Computed values

Ni3Au2Bi (P-6m2) by PBEsol → bulk modulus B0 138 GPa
Ga3AlP3Sb (R3m) by GFN1-xTB (tight binding) → bulk modulus B0 66 GPa